DFT results

Crystal, Symmetry, Functional, Elastic constant C44 [GPa], Poisson's ratio (Hill average), Longitudinal speed of sound in a polycrystal [km/s], Transverse speed of sound in a polycrystal [km/s], Elastic Debye temperature [K]
ZnPbPAs, R3m, PET-OMAD-S (machine-learned potential), 17.58, 0.294, 3.698, 1.997, 228.0